Simulation summary

## 4H-silicon carbide, Si-site B next to Si-site vanadium, 4H polytype, charge -1, spin 1/2, on the hexagonal site of Si and the quasi-cubic site of Si, about C1 symmetry, nucleus: Si with 4 C at 1.85 to 1.89 Å, 3.11 Å from the atom with the most spin
HSE06 hybrid DFT results
remark: the isotropic part lacks core polarization
isotropic ²⁹Si hyperfine coupling a: -32.9 MHz
axial ²⁹Si hyperfine coupling b (A∥ = a + 2b): -1.92 MHz

## silicon, substitutional Be atom, charge -1, spin 1/2, about Cs symmetry, nucleus: Si with 4 Si at 2.36 to 2.37 Å, 3.91 Å from the atom with the most spin, mean of 2 alike
HSE06 hybrid DFT results
remark: probably depends on the cell's size; the isotropic part lacks core polarization
isotropic ²⁹Si hyperfine coupling a: -7.60 MHz
axial ²⁹Si hyperfine coupling b (A∥ = a + 2b): -4.36 MHz